| compound | theory | remark | atomic adsorption energy with respect to the isolated atom (negative means binding) [eV] |
|---|---|---|---|
| O/Ta(100) (single adatom) | r²SCAN+rVV10 | not checked against measurements | -7.899 |
| Nb/Cu(110) (single adatom) | PBEsol | the same calculation in r2SCAN+rVV10 missed its lab check on metal adatoms; the adatom is metastable, as it's lower once it enters or rearranges the surface; functionals disagree on its spin | -5.060 |
| a single Zr adatom on Al(100) | r²SCAN+rVV10 | this method missed its lab check on metal adatoms | -4.475 |